First-principles data

| crystal | system | functional | remark | ¹⁷O QCC (C_Q) [MHz] |
|---|---|---|---|---|
| amorphous InGaZnO$_{4}$ | O atom (bonded to 1 In, 1 Ga and 1 Zn; 3.90 Å from the defect) at interstitial H (charge +1; as a hydroxyl; nearest metals Zn at 2.2 Å, Ga at 2.3 Å, In at 2.4 Å, In at 2.6 Å and Zn at 2.7 Å) | HSE06 on r2SCAN geometries | such values missed their lab check; a learned potential made the glass | 3.76 |